DFT results

When the (10-11) palmierite-type barium orthovanadate surface is calculated with r2SCAN, the specific surface energy is 0.66 J m-2.

We ran Boltzmann equation in r²SCAN on NbSiO4 (I41/amd) (remark: without scattering by spins) and found that its anisotropy factor κ_lat(max)/κ_lat(min) at T = 300 K from the BTE with the r2SCAN meta-GGA is 1.56, its κ_lat along the lowest-conductivity axis (T = 300 K, BTE, r²SCAN) is 17.94 W m-1 K-1 and its mean phonon thermal conductivity at 300 K calculated with the r2SCAN functional is 21.27 W m-1 K-1.

When La3Mg7Sn4 (C2/m) is calculated with r2SCAN, the V/N is 26.2 A^3/atom.

When the (311) Pd6Ag2S surface (Fm-3m) is calculated with r2SCAN, the workfunction is 4.85 eV.

We ran r²SCAN+U on Y2CrSbO7 (Imma) and found that its density ρ is 5.82 g/cm³ and its energy above the lowest-energy combination of other phases is -13 meV/atom.

We ran r2SCAN on Ti6Pb2O (P-3m1) and found that its density ρ is 7.97 g/cm³, its energy above the lowest-energy combination of other phases is -4 meV/atom, its E_coh per atom is 4.83 eV/atom and its density of states at the Fermi energy is 0.77 per eV per atom.

When Mg2GaSbN4 (Pc) is calculated with HSE06, the calculated bandgap energy is 2.92 eV.

We ran PBEsol on the (101) YGe3 surface (Cmcm) and found that its specific surface energy is 1.10 J m-2.

We ran r2SCAN on Ho2Fe3Al (R-3m) and found that its formation enthalpy is -0.17 eV/atom.

When Co2Ir (Cm) is calculated with PBEsol, the average transport spin polarization P (phonon scattering only) is -26 %, the highest spin polarisation of the phonon-limited conductivity along any direction is 57 %, the magnitude of the mean phonon-limited current spin polarization is 26 % and the intrinsic (phonon-limited) resistivity along the easy transport direction at 300 K is 22.66 micro-ohm cm.

When Ag2SnTeS2 (Cmc21) is calculated with HSE06+D3, the calculated Eg (direct) is 1.23 eV, the density ρ is 5.59 g/cm³ and the energy above the lowest-energy combination of other phases is 104 meV/atom.

When the (001) surface of Sr8Bi4OF2 (I4/mmm) is calculated with r2SCAN, the specific surface energy is 0.40 J m-2.